{"compound": "Fe4CoNi", "space_group": "#6", "method": "MEAM (force field)", "remark": "without LO-TO splitting", "top optical phonon [cm-1]": 297}